crystal  space group  system  theory  remark  result
OH-terminated amorphous SiO$_{2}$ (4.1 OH nm⁻²)  -  MoCl5 adsorbed on a full inhibitor layer of butylphosphonic acid (bound by BuPO3H2 + OH* → PC4H10O3* + H2O; 3.4 per nm²), less one molecule per cell,, 1.45 nm² supercell  transition-state theory on HSE06-D3(BJ)//r2SCAN+rVV10  not checked against measurements; one patch of a glass that a learned potential made; the slab has a lower form; with estimated vibrations  Arrhenius activation energy E$_{a}$,des for desorption of the intact molecule, T = 400 °C 1.77 eV; log10 of the molecular desorption rate constant in s⁻¹ at 250 °C 0.5; log10 of the molecular desorption rate constant in s⁻¹ at 400 °C 4.3; log10 of the molecular desorption rate constant in s⁻¹ at 550 °C 6.7
clean (0001) facet of Ru  -  reaction Zr(NMe2)4 → C8H23N4Zr* + H* (by C-H scission; Zr(NMe2)4 = tetrakis(dimethylamido)zirconium), 1.01 nm² supercell  r2SCAN+rVV10  not checked against measurements  energy of the adsorbed products relative to the separated reactants -4.61 eV
gaseous InMe3(NH3)  -  name: amminetrimethylindium  B2GP-PLYP-D3(BJ)//ωB97X-D3(BJ)  not checked against measurements  vertical ionization energy 8.35 eV; IE_ad 7.37 eV
am-InGaZnO$_{4}$  -  O atom (bonded to 3 In and 1 Ga; 2.95 Å from the defect) at interstitial H (charge +1; as a hydroxyl; nearest metals Ga at 2.5 Å, Zn at 2.5 Å, Zn at 2.7 Å, Ga at 2.8 Å and Ga at 3.0 Å)  HSE06 on r2SCAN geometries  such values missed their lab check; a learned potential made the glass; includes a lasting rearrangement of the glass  oxygen-17 quadrupolar coupling C_Q -2.29 MHz
uncovered (0001) face of cobalt  -  C atom (in C3H7ClSi; bonded to 2 H and 2 C) of reacted Si(nPr)Cl3 (split into C3H7ClSi (on Co) and 2 × Cl (on Co)), surface coverage 1.19 nm⁻²  r2SCAN+rVV10  other products may be lower  d(C–H) 1.09 angstrom; C-C bond length (min) 1.52 angstrom; longest C-C bond distance 1.53 angstrom; vertical distance above the highest heavy atom of the adsorbate-free surface 4.3 angstrom
Si_2O≡Si dangling bond near the Si(001)/HfO$_{2}$ interface  -  0.4 Å into the Si from interface 1, the upper (001) face of Si against HfO2, total charge 0, reaction: Si• + H2O → Si-OH + H  HSE06 + transition-state theory with a kT/h prefactor  one path at one site in one model; the released atom ends up bonded, not free; an end point may not be fully relaxed; more than one step, with one saddle converged; not checked against measurements  base-10 logarithm of the reverse rate constant (s⁻¹) including zero-point energy at 125 °C 2.2; base-10 logarithm of the reverse rate constant (s⁻¹) including zero-point energy at 400 °C 6.8
SiH$_{4}$ bound to the Si-terminated (210) face of TiSi (unit cell with b < c < a)  -  -  detailed balance with unit sticking on r2SCAN+rVV10//rev-vdW-DF2  the same calculation in rev-vdW-DF2 missed its lab check on binding energies  base-10 logarithm of the desorption rate constant in s⁻¹ at 200 °C 4.1; base-10 logarithm of the desorption rate constant in s⁻¹ at 300 °C 6.2; base-10 logarithm of the desorption rate constant in s⁻¹ at 400 °C 7.6
WF* on Si-terminated t-WSi$_{2}$(112)  -  -  r2SCAN+rVV10//rev-vdW-DF2  the same calculation in rev-vdW-DF2 missed its lab check  formation energy, ΔE$_{form}$, using solid W, HF gas and H$_{2}$ gas as references -0.91 eV
tetragonal CsAgCl$_{3}$  I4/mmm  at the r2SCAN equilibrium geometry  r2SCAN with spin–orbit coupling + Boltzmann transport with a constant mean free path  the same calculation in r2SCAN missed its lab check; without dispersion, so weakly bound layers or chains may lie too far apart; the mean Hall coefficient's sign depends on the scattering that is assumed; so anisotropic that a polycrystal's value can lie far from the mean  295 K ordinary Hall coeff. (low field, B along a, − for electrons, + for holes) 21.3 ×10⁻¹⁰ m³/C; weak-field ordinary Hall constant at 295 K for a c-axis field (positive if hole-like) -52.8 ×10⁻¹⁰ m³/C; direction-averaged initial slope dρ_H/dB of the ordinary Hall resistivity at 295 K (negative if electron-like) -3.40 ×10⁻¹⁰ m³/C
4H-SiC  P63mc  O on C's site, on the hexagonal site of C, net spin 0 μB at charge +2 and 1 μB at charge +1  HISS  -  ΔQ (+2/+1) 2.45 amu^½ Å; max. atomic displacement, +2/+1 0.49 angstrom
OSG (SiCOH) with two methyl groups per three Si atoms (modeled as Si$_{27}$C$_{18}$O$_{45}$H$_{54}$)  -  reaction Si-CH3 + H2S → Si-SH + CH4 of one molecule with one Si-CH3 bond, at the top of the barrier for cleaving one typical 1.84 Å bond between the attacked Si center with 3 O and 1 C ligands and a leaving C connected to 3 H and 1 Si at 111, 111 and 111 degrees to that bond  r2SCAN+rVV10  the glass is a bond-switching model  wavenumber of the imaginary mode with the remaining glass immobilised 741 cm-1; leaving-group distance d(Si–C_lg) at the attacked Si 2.15 angstrom; internuclear distance r between the attacked silicon and the sulfur of the attacking molecule 2.48 angstrom; S(molecule)–H(transferred) distance 1.79 angstrom; distance of the transferred hydrogen atom from the leaving carbon atom 1.29 angstrom
diamond cubic silicon  -  substitutional sulfur atom, most stable geometry for each charge state  r2SCAN  -  principal value of the isotropic elastic dipole tensor, P, for q = +2 and E$_{F}$ = E$_{VBM}$ (positive = expansive) 0.2 eV
cubic rhodium (Rh)  Fm$\bar{3}$m  interstitial rhodium, lowest-energy non-dumbbell interstitial found, in an open site  r2SCAN  not checked against measurements  energy of formation 6.05 eV
pseudomorphic Zn overlayer on Mo(110)  -  -  r2SCAN+rVV10  this method missed its lab check on wetting  formation energy per atom of monolayer 1 relative to the unstrained bulk metal (negative = wetting) -0.75 eV; formation energy per atom of monolayer 2 relative to the unstrained bulk metal 0.01 eV; formation energy per atom of monolayer 3 relative to the unstrained bulk metal 0.05 eV; Δγ = (E$_{ML}$/sub − E$_{sub}$ − N E$_{bulk}$)/A -1.71 J/m²; E$_{b}$ per atom at 1 ML vs. free atoms (positive = bound) 2.43 eV; energy per atom to bury the first monolayer beneath the top substrate layer 1.35 eV
amorphous In-Ga oxide (In:Ga = 3:1)  -  O atom (bonded to 3 In; to 4 In without the defect; 3.52 Å from the defect) at interstitial H (charge +1; as a hydroxyl; nearest metals In at 2.7 Å, In at 2.8 Å, In at 2.8 Å, Ga at 3.0 Å and In at 3.2 Å)  r2SCAN  such values missed their lab check; a learned potential made the glass; includes a lasting rearrangement of the glass  oxygen-17 quadrupolar coupling C_Q 4.27 MHz; η$_{Q}$ 0.58
freestanding HfO$_{2}$ membrane with (001) faces and 7 cation layers, derived from the monoclinic P21/c polymorph  -  adsorbate-free  r2SCAN+rVV10  not checked against measurements  surface stress σ$_{s}$ parallel to the 5.09 Å side of the cell (+ tensile, − compressive) 3.15 N/m; surface stress perpendicular to the 5.09 Å cell edge (tensile positive) 4.36 N/m; absolute shear surface stress along the 5.09 Å lattice vector 0.02 N/m
OH⁻-induced cleavage in water of the Si-Cl bond of Si(OSiH$_{3}$)(OH)$_{2}$-Cl (a model cluster for SiO$_{2}$ containing Cl residues)  -  reactants plus 3 explicit H2O, etchant conc. 1 M, direct non-adduct route  ωB97M-V/C-PCM//B3LYP-D4  this method missed its lab check  Gibbs free energy of the reactant complex relative to the separated reactants at 25 °C -37.0 kJ mol⁻¹; ΔG‡ relative to separated reactants (Si-O forming, Si-Cl breaking, 25 °C) 7.6 kJ mol⁻¹; Gibbs free energy of the product complex relative to the separated reactants at 25 °C -133.2 kJ mol⁻¹
oxygen vacancy near the a-SiO$_{2}$/a-InGaZnO$_{4}$ interface  -  d = 2.2 Å from interface 1 into a-InGaZnO$_{4}$, first shell 1 Ga / 1 In / 1 Zn  HSE06  one site in one model  total spin magnetisation in charge state 0 0.00 Bohr magnetons; shortest Ga-Zn distance across the vacancy in charge state 0 2.45 angstrom
a-InGaZnO (In:Ga:Zn = 1:3:2)  -  O atom (bonded to 1 In and 2 Zn at 1.88 to 2.12 Å), pristine, quenched model 2  r2SCAN with semicore states  such values missed their lab check; a learned potential made the glass  oxygen-17 quadrupolar coupling C_Q 6.00 MHz
wurtzite gallium nitride  P6$_{3}$mc  silicon in an interstitial position, charge state +4, free-carrier scattering neglected, directionally averaged  PBEsol (partly with r2SCAN force constants) + T-matrix and Boltzmann transport  the same calculation in r2SCAN missed its lab check on dopants that give free carriers; the defect's scattering is probably a little low  κ$_{L}$ at 300 K with 1 × 10¹⁷ defects/cm³ 223 W/(m K); k$_{L}$ (300 K, defect conc. 1e18 cm⁻³) 214 W/(m K); lattice thermal conductivity (LTC) with 1 × 10^19 defects/cm^3 at T = 300 K 163 W/(m K); phonon thermal conductivity at 300 K and a defect density of 1 × 10²⁰ cm⁻³ 78.5 W/(m K); lattice thermal conductivity at 300 K for a defect concentration of 1 × 10²¹ cm⁻³ 31.7 W/(m K)
a-InGaZnO (In:Ga:Zn = 2:1:3)  -  O atom (bonded to 1 In, 1 Ga and 2 Zn at 1.88 to 2.21 Å), pristine, quenched model 1  r2SCAN  such values missed their lab check; a learned potential made the glass  oxygen-17 quadrupolar coupling C_Q 2.57 MHz; η$_{Q}$ 0.60
monoclinic BaSb$_{2}$  P2$_{1}$/m  geometry optimized at the r²SCAN level, axis convention b < a < c  r2SCAN  without dispersion, so weakly bound layers or chains may lie too far apart; its Fermi surface is small, so slight doping could change this greatly  average carrier speed at the Fermi level 3.41 ×10⁵ m/s
hydroxylated ($\bar{1}$11) surface of monoclinic ZrO$_{2}$ with 4.5 bridging OH groups per nm²  -  surface Zr atom (bonded to 8 O; 1.6 Å below the adsorbate-free surface's top heavy atom) beside reacted acetylacetone (enol) (split into C5H7O2 (on Zr) and H (on O)), surface coverage 0.75 nm⁻²  HSE06 ΔSCF on r2SCAN+rVV10 geometries  its lab check passed, but had no case like this; other products may be lower; less sure for a transition metal in a compound  Zr 3d5/2 chemical shift referenced to the substrate's own Zr 3d5/2 line 0.35 eV
O-site vacancy at the (100)-plane 180° domain wall in Pca2₁ orthorhombic Hf$_{0.5}$Zr$_{0.5}$O$_{2}$  -  DW with no tetragonal-mode reversal or polar-layer shift, alternating (001) cation planes, charge state 0, 4-coordinate O site at (0.25, 0.25, 0.25) of the nonpolar parent, 51 Å² of DW per defect, DW migration with O kept inside its cation tetrahedron  HSE06 on r2SCAN+rVV10 geometries  not checked against measurements; the fixed cell favours places midway through a step; depends on the cell's width  activation energy for the domain wall to step through the defect (easier direction) 0.259 eV; domain-wall step barrier through the defect, harder direction 0.290 eV; largest overall uphill energy for the domain wall to get past the defect, easier of the two directions 0.348 eV; overall energy barrier for the domain wall to pass the defect, harder direction 0.389 eV
MoOF$_{4}$* + Al* → MoOF$_{3}$* + AlF* step on the (110) surface of Mo  -  -  r2SCAN+rVV10//rev-vdW-DF2  this method puts whole depositions too far uphill  reaction energy with each species adsorbed separately -1.19 eV
the Al vacancy on Al-terminated D513 Ni2Al3(0001)  -  ideal cut, lowest-energy termination  r2SCAN  not checked against measurements; this ideal face wouldn't be stable in equilibrium  E$_{f}$,eff (300 °C, stoichiometric bulk reference) 1.65 eV
gas-phase reaction Y(iPr)3 → Y(iPr)2 + iPr  -  -  a collision-limit estimate on ωB97M(2)//PBE0-D3(BJ)  not checked against measurements  log10(k∞,max/s⁻¹) at 200 °C -7.8; log10(k∞,max/s⁻¹) at 300 °C -3.1; log10(k∞,max/s⁻¹) at 400 °C 0.3
H adatom on the Ir(211) surface with an initial F areal density of 14.6 nm⁻²  -  surface cell area 1.09 nm²  rev-vdW-DF2  this method missed its lab check on clean surfaces; the layer has a lower arrangement that the search missed  energy of formation from H$_{2}$(g) -0.23 eV; coverage-induced change in adsorption energy from the clean surface (positive if weaker) 0.54 eV
a-InGaZnO (In:Ga:Zn = 10:1:1)  -  In atom (bonded to 5 O at 2.08 to 2.43 Å), pristine, quenched model 3  LAK on r2SCAN geometries  such values missed their lab check, which had only other elements; a learned potential made the glass  ¹¹⁵In quadrupolar coupling constant C_Q -229 MHz
gaseous MgH(OEt)  -  name: ethoxohydridomagnesium  ωB97M-V//ωB97X-D3(BJ)  not checked against measurements  vertical ionization energy 9.44 eV; IE_ad 8.92 eV; EA_adiab 0.09 eV; E(neutral) − E(anion) at the anion's equilibrium geometry 0.67 eV
lanthanum–scandium co-doped tetragonal Hf$_{0.5}$Zr$_{0.5}$O$_{2}$ (P42/nmc), on 6.25% and 6.25% of cation sites respectively, with 3.12% of O sites vacant as compensation  -  0 GPa, Hf$_{14}$Zr$_{14}$La$_{2}$Sc$_{2}$O$_{62}$ quasirandom supercell, single configuration  PBEsol  not checked against measurements; the tetragonal cell is distorted, and is tetragonal only on average  average ion-clamped dielectric constant ε$_{∞}$ 5.28
the reaction Ta(CO)2* → Ta(CO)* + CO* on Si-terminated TaSi2(10-12)  -  -  harmonic transition-state theory on rev-vdW-DF2  this method missed its lab check on barriers; the barrier may be too low, as DFT didn't follow the whole path  200 °C forward rate constant, log10(k/s⁻¹) 6.9; 300 °C forward rate constant, log10(k/s⁻¹) 7.8; 400 °C forward rate constant, log10(k/s⁻¹) 8.5